Simulation summary

[DFT (PBE)] BaSrAg4O4 (I-4m2, no. 119): hole effective mass m_h* harmonically averaged over directions = 0.551 mₑ
[DFT (PBE)] Ga3Al2PAs4 (R3m, no. 160), (11-20) slab, 6.0 Å thick layer: ionisation energy = 5.23 eV